First-principles data

According to HSE06 hybrid DFT, Cl occupying the oxygen site in a-InGaZnO$_{4}$ cooled from the melt at 270 K/ps (at an O site originally bonded to Ga at 1.84 Å, Zn at 2.05 Å, In at 2.14 Å, Zn at 2.18 Å) (remark: a learned potential made the glass; not checked against measurements; one site in one model) has a transition level below conduction band (+1/-1) of -0.44 eV.